At the r2SCAN+U level, AuVO4 (space group P-1) shows a mass density of 7.20 g cm⁻³ and an energy relative to the most stable decomposition products of 70 meV/atom.